Compound	Symmetry	Case	Functional	Computed band gap [eV]
V₂WSi₂	P4/mbm, no. 127	-	r2SCAN+SOC	0.00
WRhNi₆	I4/mmm, no. 139	(100) face, thickness t = 3.6 Å	r2SCAN+SOC	0.00
Na₂PdSe₂	Cmc2₁, no. 36	(100) face, thickness t = 7.4 Å	optB88-vdW	0.36
Ga2BAs3	I-4m2	(100) surface, 9.4 Å film	HSE06	0.55
Pt₃Cu	P4/mmm, no. 123	(110) face, thickness t = 7.7 Å	HSE06	0.00
CaRuGa₂	R3̄m, no. 166	(112̄0) face, thickness t = 8.4 Å	HSE06	0.00
SrBe₂P₂	I4/mmm, no. 139	(101) face, thickness t = 10.5 Å	LAK	1.35
nickel monotelluride	R3m, no. 160	(112̄0) face, thickness t = 10.3 Å	HSE06	0.00